DFT results

DFT-r2SCAN predicts that SrHf(BO<sub>3</sub>)<sub>2</sub> (R-3c) has a magnetic moment per atom of 0.00 Bohr magnetons per atom.

DFT-r2SCAN predicts that Na<sub>2</sub>HgSnS<sub>4</sub> (Pmn2<sub>1</sub>) has a magnetic moment per atom of 0.00 Bohr magnetons per atom.